Task: estimate the DFT-r2SCAN result for the (011) facet of orthorhombic LaGeH (space group #62).
Answer: surface energy γ 1.01 J/m^2

Q: What does DFT-r2SCAN give for the (21-30) facet of hexagonal Zr6NiGa2 (space group #189)?
A: The surface energy γ is 1.84 J/m^2.

Q: What does DFT-r2SCAN give for the (111) facet of tetragonal La2In3Sn3 (space group #99)?
A: The surface energy γ is 0.72 J/m^2.

Q: What does r²SCAN+rVV10 give for the (111) facet of monoclinic ordered Sn0.5Ge0.5Te (space group #6)?
A: The surface energy γ is 0.37 J/m^2.

Q: What does DFT-r2SCAN give for the (10-10) surface of RaCa2Y6O12 (space group P-6)?
A: The surface energy γ is 1.04 J/m^2.

Q: What does DFT-r2SCAN give for the (211) surface of Li2CuCoO4 (space group Imma) (remark: may be polar)?
A: The surface energy γ is 1.61 J/m^2.

Q: What does r²SCAN+rVV10 give for the (331) facet of cubic Ti2ReHg (space group #225)?
A: The surface energy γ is 2.27 J/m^2.

Q: What does r²SCAN+rVV10 give for the (10-10) surface of RbAlF4 (space group P-62m)?
A: The surface energy γ is 0.47 J/m^2.